Simulation summary

Q: What does r²SCAN give for the (0001) surface of Zr9Sn4C6 (space group R-3m)?
A: The non-dissociative H2O adsorption energy with the r2SCAN functional is -0.18 eV.

Q: What does r²SCAN give for the IrW(010) surface (space group Pnma)?
A: The non-dissociative H2O adsorption energy with the r2SCAN functional is -0.85 eV.

Task: estimate the r²SCAN result for the (0001) surface of Ta6Au7C4 (space group R3m).
Answer: non-dissociative H2O adsorption energy with the r2SCAN functional -0.27 eV

Task: estimate the r²SCAN result for the FeB-type BMn(210) surface (space group Pnma).
Answer: non-dissociative H2O adsorption energy with the r2SCAN functional -0.64 eV